Computed values

With r2SCAN, we obtain for SrMo6Se2S6 in R-3 an E_form of -0.97 eV/atom.

With r2SCAN+D4, we obtain for NbI2Br2 in P-1 an E_form of -0.82 eV/atom.

Calculations on BaBi2S4 in Cmc21 with PBE yield an E_form of -0.90 eV/atom.

With PBE, we obtain for TiCoSi in Pnma an E_form of -0.82 eV/atom.